Formula	Space group	Method	Remark	Energy of mixing ΔE_mix (reference states: GaInSbAs and GaAlSbAs, both in space group Pmm2) [meV per atom]
InAl₂Ga₃Sb₃As₃	No. 1	r²SCAN0	doubtful: it includes the strain energy of another functional's geometry	0.460